Simulation summary

Q: What does DFT-r2SCAN give for Ti5MnRu6 [Immm]?
A: The closest Ti–Ru contact distance is 2.61 angstrom and the closest Mn–Ru contact distance is 2.67 angstrom.

Q: What does r²SCAN+rVV10 give for monoclinic Br4CeNa [C2/m]?
A: The closest Ce–Br contact distance is 2.85 angstrom and the closest Na–Br contact distance is 2.96 angstrom.

Task: estimate the DFT-r2SCAN result for Y3Ir2Au [P4/mmm].
Answer: closest Y–Ir contact distance 2.95 angstrom and closest Y–Au contact distance 3.11 angstrom

Task: estimate the DFT-r2SCAN result for monoclinic GaPt2Sr2 [C2/c].
Answer: closest Pt–Ga contact distance 2.57 angstrom and closest Sr–Pt contact distance 3.14 angstrom

Task: estimate the DFT-r2SCAN result for tetragonal As3La2Rh4Sb [P-4m2].
Answer: closest Rh–As contact distance 2.44 angstrom, closest Rh–Sb contact distance 2.56 angstrom and closest La–As contact distance 3.30 angstrom

Q: What does DFT-r2SCAN give for Hf2Se3 [C2/m]?
A: The closest Hf–Se contact distance is 2.63 angstrom.

Task: estimate the DFT-r2SCAN result for tetragonal MoNb6Pt [I4/mmm].
Answer: d_NN(Nb–Nb) 2.81 angstrom, closest Nb–Mo contact distance 2.82 angstrom and closest Nb–Pt contact distance 2.82 angstrom

Task: estimate the r²SCAN+U result for trigonal NiO6PdPu [P-31c].
Answer: closest Pd–O contact distance 2.01 angstrom, closest Pu–O contact distance 2.06 angstrom and closest Ni–O contact distance 2.08 angstrom

Q: What does DFT-r2SCAN give for orthorhombic Ba2N3V [Cmcm]?
A: The closest V–N contact distance is 1.78 angstrom and the closest Ba–N contact distance is 2.68 angstrom.

Q: What does r²SCAN+U+rVV10 give for triclinic CrF3Ga [P-1]?
A: The closest Cr–F contact distance is 1.95 angstrom and the closest Ga–F contact distance is 2.00 angstrom.

Task: estimate the DFT-r2SCAN result for monoclinic CCoSi2VY2 [Cm].
Answer: closest Co–C contact distance 1.86 angstrom, closest V–C contact distance 1.86 angstrom, closest Co–Si contact distance 2.31 angstrom and closest Y–C contact distance 2.55 angstrom

Task: estimate the r²SCAN+rVV10 result for tetragonal AuBr8Tl5 [I-4].
Answer: closest Au–Br contact distance 2.46 angstrom and closest Tl–Br contact distance 3.06 angstrom

Task: estimate the r²SCAN+rVV10 result for K4GaBr7 [C2].
Answer: closest Ga–Br contact distance 2.32 angstrom and closest K–Br contact distance 3.14 angstrom

Task: estimate the DFT-r2SCAN result for Ca5PdGa2 [I4/mcm].
Answer: d_NN(Ga–Ga) 2.51 angstrom, closest Ca–Ga contact distance 3.14 angstrom and closest Ca–Pd contact distance 3.27 angstrom

Task: estimate the DFT-r2SCAN result for trigonal CrMn3Te4 [P-3m1].
Answer: closest Cr–Te contact distance 2.85 angstrom and closest Mn–Te contact distance 2.90 angstrom

Task: estimate the r²SCAN+U result for cubic CaF12Mn3Tl4 [Im-3m].
Answer: closest Mn–F contact distance 2.08 angstrom, closest Ca–F contact distance 2.21 angstrom and closest Tl–F contact distance 3.04 angstrom

Task: estimate the DFT-r2SCAN result for monoclinic Ce5FN4 [C2/m].
Answer: closest Ce–N contact distance 2.43 angstrom and closest Ce–F contact distance 2.63 angstrom

Q: What does r²SCAN+rVV10 give for triclinic C20H22Cl2CuN2O2 [P-1]?
A: The closest H–C contact distance is 1.08 angstrom, the closest N–C contact distance is 1.29 angstrom, the closest C–O contact distance is 1.30 angstrom, the d_NN(C–C) is 1.37 angstrom, the closest C–Cl contact distance is 1.75 angstrom and the closest Cu–O contact distance is 1.90 angstrom.

Q: What does DFT-r2SCAN give for monoclinic AlNaP3Sr2 [C2/m]?
A: The d_NN(P–P) is 2.27 angstrom, the closest Al–P contact distance is 2.35 angstrom, the closest Na–P contact distance is 2.73 angstrom and the closest Sr–P contact distance is 3.03 angstrom.

Task: estimate the DFT-r2SCAN result for monoclinic C3Ti2W2 [C2/m].
Answer: closest Ti–C contact distance 2.10 angstrom and closest W–C contact distance 2.10 angstrom

Task: estimate the DFT-r2SCAN result for orthorhombic La4Mg5Sn6 [Cmc21].
Answer: closest Mg–Sn contact distance 2.80 angstrom, d_NN(Sn–Sn) 2.87 angstrom and closest La–Sn contact distance 3.26 angstrom

Task: estimate the r²SCAN+rVV10 result for monoclinic C12H10Br2 [C2/c].
Answer: closest C–H contact distance 1.08 angstrom, d_NN(C–C) 1.37 angstrom and closest C–Br contact distance 1.91 angstrom

Q: What does DFT-r2SCAN give for tetragonal AuCIrSr2 [P4/mmm]?
A: The closest Ir–C contact distance is 1.92 angstrom, the closest Sr–C contact distance is 2.74 angstrom and the closest Sr–Au contact distance is 3.35 angstrom.

Q: What does DFT-r2SCAN give for Rb3ZnO3 [C2/m]?
A: The closest Zn–O contact distance is 1.91 angstrom and the closest Rb–O contact distance is 2.70 angstrom.

Task: estimate the DFT-r2SCAN result for Sc6FeRu5 [Immm].
Answer: closest Sc–Ru contact distance 2.73 angstrom and closest Sc–Fe contact distance 2.80 angstrom

Q: What does DFT-r2SCAN give for tetragonal HfIn2Pd9 [P4/mmm]?
A: The closest Hf–Pd contact distance is 2.79 angstrom, the d_NN(Pd–Pd) is 2.79 angstrom and the closest Pd–In contact distance is 2.81 angstrom.

Q: What does r²SCAN+rVV10 give for monoclinic Ba4I4Te [C2/m]?
A: The closest Ba–Te contact distance is 3.36 angstrom and the closest Ba–I contact distance is 3.48 angstrom.

Q: What does r²SCAN+rVV10 give for trigonal Br8Ga2InK [P-3]?
A: The closest Ga–Br contact distance is 2.33 angstrom, the closest In–Br contact distance is 3.26 angstrom and the closest K–Br contact distance is 3.83 angstrom.

Q: What does DFT-r2SCAN give for monoclinic CsNbO4Sr [P21/m]?
A: The closest Nb–O contact distance is 1.83 angstrom, the closest Sr–O contact distance is 2.46 angstrom and the closest Cs–O contact distance is 2.93 angstrom.

Task: estimate the r²SCAN+U result for monoclinic Ba2F8RbV [P2/m].
Answer: closest V–F contact distance 1.93 angstrom, closest Ba–F contact distance 2.55 angstrom and closest Rb–F contact distance 2.71 angstrom

Task: estimate the DFT-r2SCAN result for hexagonal Ag2Ca [P6/mmm].
Answer: d_NN(Ag–Ag) 2.73 angstrom and closest Ca–Ag contact distance 3.27 angstrom

Q: What does DFT-r2SCAN give for rhombohedral DyNa2O6Pu [R3]?
A: The closest Pu–O contact distance is 2.00 angstrom, the closest Dy–O contact distance is 2.23 angstrom and the closest Na–O contact distance is 2.34 angstrom.